First-principles data

We ran ωB97M-V/SMD//B3LYP-D4 on aqueous-phase scission of the gallium–arsenic bond in GaCl₂(H₂O)-AsH₂ (a molecular model for GaAs) by H₃PO₄ (3 additional explicit waters, etchant concentration 1 mol L⁻¹, via initial coordination of the entering ligand to the metal, not the lowest route located) (remark: this method missed its lab check; the metal has fewer neighbors than in many solids, so may react far more easily than its film; the metal may hold too few waters; ωB97M-V's barriers on metals are below measured ones) and found that its Gibbs energy of activation at 25 °C taken as the largest increase from the reactants or any preceding minimum is 65.2 kJ/mol.
We ran LC-ωPBE-D3(BJ)/SMD//B3LYP-D4 on the aqueous cleavage of the Si-N bond of Si(OH)-NH at a corner of the cage Si4(NH)6, whose other corners bear H (a cluster model of silicon nitride) by water (helped by H3PO4) (3 further explicit waters, etchant at 1 mol/L, an alternative to the lowest path found, associative path) (remark: this method missed its lab check; ωB97M-V's Si-N barriers are far below those from measured etch rates) and found that its Gibbs energy of activation at 25 °C taken as the largest increase from the reactants or any preceding minimum is 35.9 kJ/mol.
We ran LC-ωPBE-D3(BJ)/SMD//B3LYP-D4 on aqueous-phase scission of the silicon–oxygen bond in Si(OH)₃-OSi(OH)₃ (a molecular model for SiO₂) by H₂SO₄ (3 additional explicit water molecules, 1 M preassociated etchant, alternative associative pathway, not the lowest path found) (remark: this method missed its lab check) and found that its Gibbs energy of activation at 25 °C taken as the largest increase from the reactants or any preceding minimum is 75.3 kJ/mol.
We ran ωB97M-V/SMD//B3LYP-D4 on the aqueous cleavage of the Si-O bond of Si(OSiH3)2(SiH3)-OSiH3 (a cluster model of silicon's native oxide) by HF with H3O⁺ (microsolvated by 3 additional H2O, c(preassociated etchant) = 1 mol/L, associative path) (remark: this method missed its lab check) and found that its Gibbs energy of activation at 25 °C taken as the largest increase from the reactants or any preceding minimum is 63.0 kJ/mol and its lg(k/s⁻¹) per bond from Eyring theory at 25 °C and c(preassociated etchant) = 1 mol/L is 1.8.
We ran PBE0-D3(BJ)/SMD//B3LYP-D4 on the Si(NH₂)₂F-NHSiH₃ + H₃PO₄ reaction in water (Si–N bond breaking, silicon nitride cluster model) (no further explicit waters, etchant at 1 mol/L, associative path) (remark: this method missed its lab check; probably overstates the barrier, as another protonated group would leave first; ωB97M-V's Si-N barriers are far below those from measured etch rates) and found that its overall free-energy barrier ΔG‡ (25 °C, largest climb from the reactants or any earlier minimum, even an off-pathway one) is 54.7 kJ/mol and its decadic logarithm of the Eyring–Polanyi rate per bond in s⁻¹ at 25 °C with etchant at 1 mol dm⁻³ is 3.2.
We ran LC-ωPBE-D3(BJ)/SMD//B3LYP-D4 on the Br₂-induced oxidation in water of the Ge–S linkage in a GeH₂(OH)–SGeH₃ cluster representing GeS₂ (alternative path (not the lowest found) via multi-step oxidation, 3 extra explicit waters, 1 M etchant) (remark: this method missed its lab check; rough, as a constrained structure stands in for a saddle; the vibrations don't confirm a saddle) and found that its Gibbs energy of activation at 25 °C taken as the largest increase from the reactants or any preceding minimum is 38.9 kJ/mol.
When the cleavage of the Si–H bond in the SiGe cluster model Si(GeH₃)(SiH₃)₂–H by HF in aqueous solution (3 additional explicit water molecules, 1 M etchant, associative mechanism) is calculated with LC-ωPBE-D3(BJ)/SMD//B3LYP-D4 (remark: this method missed its lab check), the Gibbs energy of activation at 25 °C taken as the largest increase from the reactants or any preceding minimum is 92.4 kJ/mol and the decadic logarithm of the Eyring–Polanyi rate per bond in s⁻¹ at 25 °C with etchant at 1 mol dm⁻³ is -3.4.
We ran LC-ωPBE-D3(BJ)/SMD//B3LYP-D4 on the aqueous-phase hydrolysis of the Si-Ge linkage by water in the SiH₂(OH)-GeH₃ cluster representing SiGe (microsolvated by 3 additional waters, in pure water, associative channel) (remark: this method missed its lab check; ωB97M-V's barriers for Ge and SiGe are far above those from measured etch rates) and found that its Gibbs energy of activation at 25 °C taken as the largest increase from the reactants or any preceding minimum is 101.0 kJ/mol and its log10 of the per-bond transition state theory rate in s⁻¹ at 25 °C in pure H2O is -4.9.